Calculated properties

Formula, Space group, System, Functional, Remark, Result, experiment
Sc4InGeC2, P-6m2, -, r2SCAN meta-GGA, -, density of states within about 0.4 eV of the Fermi level 0.350 states/eV per atom, -
MgAl2GeN4, Pm, "neutral Mg-on-Ge antisite, 32-atom cell", r2SCAN meta-GGA, -, mean outward shift of the defect site's first shell of neighbours 0.158 Å; largest shift of a host atom 0.220 Å, -
InAlBP3, Imm2, "(010) surface, 5.5 Å film", HSEsol, -, computed band gap 0.00 eV, -
titanite-type CaGe2O5, C2/c, "silicon dopant on a germanium site (6-fold site), 1 in 8", r2SCAN meta-GGA, -, substitution energy -2.89 eV, -
Cr3Al4(100), I4/mmm, 4.5 Å film, AM05, doubtful, net moment 0.88 μB/atom, -
LuPdAs, P31m, -, BEEF-vdW, -, computed gap between filled and empty levels 0.000 eV, -
CsRbHgTe, F-43m, "arsenic dopant on a tellurium site, 1 in 8", r2SCAN meta-GGA, -, substitution energy 2.88 eV, -
zincblende HgSe, -, "rhenium dopant on a mercury site, 1 in 16", r2SCANh, doubtful, net spin moment of the cell 1 μB; largest spin moment on one atom 0.760 μB, -
TiSnS2Se2, Cm, -, DFT (PBEsol), "doubtful: the average over energy may be far from the value at the Fermi level itself, and can even change the other way", density of states within about 0.4 eV of the Fermi level 0.304 states/eV per atom, -
V8Ru(110), I4/mmm, 12.6 Å film, HSE06 hybrid DFT, -, work function 4.99 eV, -
GeO2, C2/m, -, HISS, -, computed band gap 5.53 eV, "GeO2 (amorphous): optical gap 5.6 eV (absorption edge, fused glass)"
TiMoC, -, "(11-20) slab, about 8 Å thick, with Al for the outermost Ti", HSE06 hybrid DFT, -, computed band gap 0.00 eV, -